Simulation summary

gallium- and tantalum-doped TiO₂ anatase (1 Ga and 1 Ta in place of titanium in 16 formula units), stress-free orthorhombic cell (Pmm2), most stable ordering examined, axes of the anatase prototype with a ≤ b
functional: PBEsol
remark: the same calculation in r2SCAN+rVV10 missed its lab check
frequency of the soft mode polarized along a: 237 cm^-1
ω_soft (E ∥ b): 235 cm^-1
soft TO mode frequency for E ∥ c: 315 cm^-1
relative contribution of the soft mode to the lattice dielectric constant along a: 0.54
proportion of the ionic dielectric response along b arising from the soft phonon: 0.71
soft-mode fraction of the ionic dielectric constant along c: 0.45

perovskite SrTiO₃ with 1 Ti replaced by Si in a supercell of 4 formula units, space group P4/m, zero stress, pseudocubic axes with a ≤ b ≤ c
functional: PBEsol
remark: the same calculation in r2SCAN+rVV10 missed its lab check; omits the quantum motion that keeps real SrTiO3 non-polar
frequency of the soft mode polarized along a: 99 cm^-1
ω_soft (E ∥ b): 99 cm^-1
soft TO mode frequency for E ∥ c: 152 cm^-1
relative contribution of the soft mode to the lattice dielectric constant along a: 0.47
proportion of the ionic dielectric response along b arising from the soft phonon: 0.47
soft-mode fraction of the ionic dielectric constant along c: 0.77

gallium- and vanadium-doped TiO₂ anatase (1 Ga and 1 V in place of titanium in 8 formula units), stress-free P-42m cell, most stable atomic arrangement found, axes from the ideal anatase unit cell (a ≤ b)
functional: PBEsol
remark: the same calculation in r2SCAN+rVV10 missed its lab check
frequency of the soft mode polarized along a: 119 cm^-1
ω_soft (E ∥ b): 119 cm^-1
soft TO mode frequency for E ∥ c: 302 cm^-1
relative contribution of the soft mode to the lattice dielectric constant along a: 0.14
proportion of the ionic dielectric response along b arising from the soft phonon: 0.14
soft-mode fraction of the ionic dielectric constant along c: 0.34

scandium- and antimony-doped TiO₂ anatase (2 Sc and 2 Sb in place of titanium in 8 formula units), most stable configuration found, fully relaxed cell, P2221 symmetry, ideal anatase axes with a ≤ b
functional: PBEsol
remark: the same calculation in r2SCAN+rVV10 missed its lab check
frequency of the soft mode polarized along a: 280 cm^-1
ω_soft (E ∥ b): 280 cm^-1
soft TO mode frequency for E ∥ c: 187 cm^-1
relative contribution of the soft mode to the lattice dielectric constant along a: 0.19
proportion of the ionic dielectric response along b arising from the soft phonon: 0.19
soft-mode fraction of the ionic dielectric constant along c: 0.10

(111)-stacked superlattice of perovskite-structured SrTiO₃ and LaAlO₃, alternating layers 3 and 1 cation planes thick, no external stress, P1 structure, pseudocubic setting with a ≤ b ≤ c
functional: r2SCAN+rVV10
remark: this method missed its lab check; the cell is polar, so this may be a frozen ferroelectric's response; omits the quantum motion that keeps real SrTiO3 non-polar
frequency of the soft mode polarized along a: 144 cm^-1
ω_soft (E ∥ b): 156 cm^-1
soft TO mode frequency for E ∥ c: 167 cm^-1
relative contribution of the soft mode to the lattice dielectric constant along a: 0.16
proportion of the ionic dielectric response along b arising from the soft phonon: 0.11
soft-mode fraction of the ionic dielectric constant along c: 0.24

(110)-stacked superlattice of perovskite-structured SrTiO₃ and BaTiO₃, 2 and 2 cation planes in turn, stress-free, space group Pc, pseudocubic axes a ≤ b
functional: LDA
remark: the same calculation in r2SCAN+rVV10 missed its lab check; the cell is polar, so this may be a frozen ferroelectric's response; omits the quantum motion that keeps real SrTiO3 non-polar
frequency of the soft mode polarized along a: 68 cm^-1
ω_soft (E ∥ b): 68 cm^-1
soft TO mode frequency for E ∥ c: 68 cm^-1
relative contribution of the soft mode to the lattice dielectric constant along a: 0.10
proportion of the ionic dielectric response along b arising from the soft phonon: 0.10
soft-mode fraction of the ionic dielectric constant along c: 0.73

Sn-doped rutile TiO₂ (2 Sn replacing Ti in 8 formula units), disorder modeled by one unstressed quasirandom cell, P1 space group, ideal rutile frame with b ≥ a
functional: PBEsol
remark: the same calculation in r2SCAN+rVV10 missed its lab check; functionals disagree on how polar it is; the cell is polar, so this may be a frozen ferroelectric's response; undoped rutile TiO2 comes out much too soft
frequency of the soft mode polarized along a: 42 cm^-1
ω_soft (E ∥ b): 42 cm^-1
soft TO mode frequency for E ∥ c: 183 cm^-1
relative contribution of the soft mode to the lattice dielectric constant along a: 0.42
proportion of the ionic dielectric response along b arising from the soft phonon: 0.43
soft-mode fraction of the ionic dielectric constant along c: 0.16

anatase TiO2 with 2 Gd for Ti and 1 O vacancy in 8 formula units, lowest arrangement found, stress-free, space group P1, the ideal anatase cell's axes a ≤ b
functional: r2SCAN+rVV10
remark: this method missed its lab check; the anatase cell is probably only metastable; the anatase cell is partly reconstructed
frequency of the soft mode polarized along a: 178 cm^-1
ω_soft (E ∥ b): 229 cm^-1
soft TO mode frequency for E ∥ c: 277 cm^-1
relative contribution of the soft mode to the lattice dielectric constant along a: 0.10
proportion of the ionic dielectric response along b arising from the soft phonon: 0.09
soft-mode fraction of the ionic dielectric constant along c: 0.24